DFT results

compound, case, functional, remark, binding energy offset of the aluminum 2p3/2 photoemission peak from the substrate's own peak [eV]
bare α-Al2O3(0001), "surface Al atom (bonded to 3 O, and to I of the adsorbate; 0.4 Å above the adsorbate-free surface's top heavy atom; one of 3 alike) beside reacted TiI4 (split into I3Ti (on Al and O) and I (on Al)), coverage 0.73 per nm²", PBEsol ΔSCF on r²SCAN+rVV10 geometries, "its lab check passed, but had no case like this; other products may be lower", 0.33
bare RuAl(110), "surface Al atom (bonded to 6 Ru and 4 Al, and to Si of the adsorbate; 0.1 Å above the adsorbate-free surface's top heavy atom) beside intact adsorbed SiI4, coverage 1.00 per nm²", RPBE ΔSCF on r²SCAN+rVV10 geometries, "its lab check passed, but had no case like this; at best metastable, as a reacted form is lower", 0.29